Calculated properties

According to DFT (PBEsol), the Ru_6 cluster on α-cristobalite SiO2(101) (4.9 NH2/nm²) (lowest form found, unreacted with the surface) (remark: the same calculation in r2SCAN+rVV10 missed its lab check; may include a change of the surface itself; rests on an intact structure that is metastable against reacting with the surface; the surface is metastable, as it has a lower form) has an E_3 + E_3 − EN (adsorbed clusters, N the total number of atoms) of 6.89 eV.